DFT results

When Mn₄SeS₃ (space group #156) is calculated with DFT-r2SCAN, the crystallographic density D_x is 3.69 g cm⁻³, the formation energy with respect to competing phases is 10 meV/atom and the cohesive energy E_c is 4.10 eV/atom. When Mn₃C (space group #62) is calculated with DFT-PBE, the crystallographic density D_x is 7.98 g cm⁻³, the formation energy with respect to competing phases is 8 meV/atom, the cohesive energy E_c is 4.96 eV/atom and the density of states at the Fermi level is 1.06 per eV per atom. In experiments on it, the density is 7.53 g/cm³ (X-ray). When TaNaO₃ (space group #204) is calculated with DFT-r2SCAN, the crystallographic density D_x is 7.09 g cm⁻³ and the cohesive energy E_c is 6.41 eV/atom. As measured, TaNaO3 (perovskite type, Pnma) has a density of 7.119 g/cm³ (X-ray cell volume). When GaRbCs₂Cl₆ (space group #2) (no spin) is calculated with r2SCAN+U, the crystallographic density D_x is 3.24 g cm⁻³. When IF₃ (space group #62) is calculated with r2SCAN+rVV10, the crystallographic density D_x is 4.44 g cm⁻³, the formation energy with respect to competing phases is 123 meV/atom and the cohesive energy E_c is 2.46 eV/atom. We ran DFT-HSE06 on Tc₂SrBaO₆ (space group #123) and found that its crystallographic density D_x is 6.79 g cm⁻³ and its formation energy with respect to competing phases is 6 meV/atom. We ran r2SCAN+rVV10 on SO₃ (space group #144) and found that its crystallographic density D_x is 2.59 g cm⁻³, its formation energy with respect to competing phases is 24 meV/atom and its cohesive energy E_c is 4.05 eV/atom. In experiments on SO3 (gamma, Pna21), the density is 2290 kg/m³ (263 K). In experiments on SO3 (phase not stated), the cohesive energy is 1480.8 kJ/mol (298 K). We ran DFT-r2SCAN on Fe₂LiNa₂O₅ (space group #1) and found that its crystallographic density D_x is 3.39 g cm⁻³, its formation energy with respect to competing phases is 96 meV/atom and its cohesive energy E_c is 4.43 eV/atom. We ran r2SCAN+rVV10 on CsRa2SbBr2 (space group P-3m1) and found that its crystallographic density D_x is 5.22 g cm⁻³, its formation energy with respect to competing phases is 26 meV/atom and its cohesive energy E_c is 3.44 eV/atom. We ran DFT-r2SCAN on Au₃Cs₃SbP (space group #160) and found that its crystallographic density D_x is 6.67 g cm⁻³, its formation energy with respect to competing phases is -72 meV/atom and its cohesive energy E_c is 2.88 eV/atom. When CoCs₃F₆ (space group #87) (no spin) is calculated with r2SCAN+U, the crystallographic density D_x is 4.76 g cm⁻³. We ran r2SCAN+U on NiSrTeO₆ (space group #149) and found that its crystallographic density D_x is 5.17 g cm⁻³ and its formation energy with respect to competing phases is 2 meV/atom. When Li2Ti2MoOF14 (space group I41/a) is calculated with r2SCAN+rVV10, the crystallographic density D_x is 3.23 g cm⁻³, the formation energy with respect to competing phases is 20 meV/atom and the cohesive energy E_c is 4.99 eV/atom. We ran r2SCAN+U on MnF₃ (space group #63) and found that its crystallographic density D_x is 3.88 g cm⁻³ and its formation energy with respect to competing phases is 90 meV/atom. In the lab, MnF3 (triclinic, distorted rhombohedral, P-1) shows a density of 3.66 g/cm³ (powder, X-ray diffraction). We ran r2SCAN+U on FeBiO₃ (space group #160) and found that its crystallographic density D_x is 7.99 g cm⁻³. Experiment gives FeBiO3 (R3c) a density of 8.37 g/cm³. When Gd₂Cs₃Cl₉ (space group #164) is calculated with r2SCAN+rVV10, the crystallographic density D_x is 3.81 g cm⁻³, the formation energy with respect to competing phases is 17 meV/atom and the cohesive energy E_c is 4.20 eV/atom. We ran DFT-PBE on GdBaNaTe₃ (space group #63) and found that its crystallographic density D_x is 5.54 g cm⁻³, its formation energy with respect to competing phases is 109 meV/atom and its cohesive energy E_c is 3.71 eV/atom. We ran DFT-r2SCAN on PbAgKF₆ (space group #146) and found that its crystallographic density D_x is 4.64 g cm⁻³, its formation energy with respect to competing phases is 36 meV/atom and its cohesive energy E_c is 3.46 eV/atom. We ran DFT-r2SCAN on Cr₃Rb₂S₄ (space group #8) and found that its crystallographic density D_x is 3.32 g cm⁻³ and its cohesive energy E_c is 3.73 eV/atom. We ran r2SCAN+D4 on Ag₃SO₄ (space group #147) and found that its crystallographic density D_x is 6.25 g cm⁻³ and its formation energy with respect to competing phases is 62 meV/atom. We ran DFT-r2SCAN on Cu₄RbSe₃ (space group #123) and found that its crystallographic density D_x is 5.94 g cm⁻³, its formation energy with respect to competing phases is 12 meV/atom, its cohesive energy E_c is 3.44 eV/atom and its density of states at the Fermi level is 0.39 per eV per atom. We ran DFT-r2SCAN on InPaO4 (space group I41/a) and found that its crystallographic density D_x is 8.84 g cm⁻³ and its cohesive energy E_c is 6.36 eV/atom. We ran DFT-r2SCAN on Bi₂K₃O₂F₅ (space group #139) and found that its crystallographic density D_x is 5.46 g cm⁻³, its formation energy with respect to competing phases is 15 meV/atom and its cohesive energy E_c is 3.85 eV/atom. When AuAgF₆ (space group #148) is calculated with DFT-r2SCAN, the crystallographic density D_x is 5.15 g cm⁻³, the formation energy with respect to competing phases is -1 meV/atom and the cohesive energy E_c is 2.64 eV/atom. We ran DFT-r2SCAN on Pd₃Li₂As₂O₁₂ (space group #10) and found that its crystallographic density D_x is 5.10 g cm⁻³, its formation energy with respect to competing phases is 41 meV/atom and its cohesive energy E_c is 3.98 eV/atom. When CuPtPd₂ (space group #131) is calculated with DFT-r2SCAN, the crystallographic density D_x is 13.71 g cm⁻³, the formation energy with respect to competing phases is 32 meV/atom, the cohesive energy E_c is 4.51 eV/atom and the density of states at the Fermi level is 1.08 per eV per atom. When SnRb₂Si₂O₇ (space group #166) is calculated with DFT-PBE, the crystallographic density D_x is 4.25 g cm⁻³, the formation energy with respect to competing phases is 28 meV/atom and the cohesive energy E_c is 5.24 eV/atom. We ran r2SCAN+rVV10 on GdCsSe₂ (space group #166) and found that its crystallographic density D_x is 5.70 g cm⁻³ and its cohesive energy E_c is 4.63 eV/atom. We ran r2SCAN+rVV10 on K2Tl8Se5 (space group C2) and found that its crystallographic density D_x is 7.50 g cm⁻³, its formation energy with respect to competing phases is 28 meV/atom and its cohesive energy E_c is 2.86 eV/atom. We ran DFT-r2SCAN on CuLiSe (space group #129) and found that its crystallographic density D_x is 4.99 g cm⁻³ and its formation energy with respect to competing phases is 79 meV/atom. When LaCu2Ga (space group Pmma) (no spin) is calculated with r2SCAN+rVV10, the crystallographic density D_x is 7.51 g cm⁻³, the cohesive energy E_c is 4.25 eV/atom and the density of states at the Fermi level is 0.593 per eV per atom. When Tl2P2S6 (space group Immm) is calculated with r2SCAN+rVV10, the crystallographic density D_x is 4.54 g cm⁻³, the formation energy with respect to competing phases is -44 meV/atom and the cohesive energy E_c is 3.44 eV/atom.